Computed values

Q: What does HSE06 on r2SCAN geometries give for a Zn atom (bonded to 4 O; to 5 O without the defect; 3.90 Å from the defect) at interstitial H (charge -1; as a hydroxyl; nearest metals Zn at 2.3 Å, Zn at 2.4 Å, Zn at 2.5 Å, Ga at 2.5 Å and Zn at 2.7 Å) in amorphous oxide of Ga and Zn in the atomic ratio 1:5 (remark: such values missed their lab check; a learned potential made the glass; metals trap two of the electrons, and in HSE06 such forms are almost never as stable as charge +1; includes a lasting rearrangement of the glass)?
A: The C_Q(⁶⁷Zn) is -18.4 MHz.

Q: What does HSE06 on r2SCAN geometries give for a Zn atom (bonded to 4 O at 1.97 to 2.03 Å) in amorphous InGaZnO_x (In/Ga/Zn molar ratio 2/1/3) (pristine structure from quench run 4) (remark: such values missed their lab check; a learned potential made the glass)?
A: The C_Q(⁶⁷Zn) is -4.2 MHz.

Task: estimate the LAK on r2SCAN geometries result for a Zn atom (bonded to 4 O; 2.41 Å from the defect) at interstitial H (charge -1; as H on metal; nearest metals Zn at 1.6 Å, In at 1.9 Å, Zn at 2.4 Å, Zn at 3.1 Å and Zn at 3.4 Å) in amorphous In-Zn oxide (In:Zn = 1:3) (remark: such values missed their lab check; a learned potential made the glass; usually not the lowest form at this charge; the sign means little, as η is near 1).
Answer: C_Q(⁶⁷Zn) 30.6 MHz

Task: estimate the LAK on r2SCAN geometries result for a Zn atom (neighbours O at 1.95, 1.99, 2.00 and 2.24 Å; nearest metal Zn at 2.76 Å; 3.96 Å from the defect) at an O vacancy (charge +2; the missing O was bonded to 2 Ga and 2 Zn; nearest metals Ga at 1.9 Å, Zn at 2.2 Å, Zn at 2.3 Å, Ga at 3.3 Å and Zn at 3.6 Å) in amorphous oxide of Ga and Zn in the atomic ratio 1:1 (remark: such values missed their lab check; a learned potential made the glass; includes a lasting rearrangement of the glass; the sign means little, as η is near 1).
Answer: C_Q(⁶⁷Zn) 24.4 MHz and quadrupolar asymmetry 0.85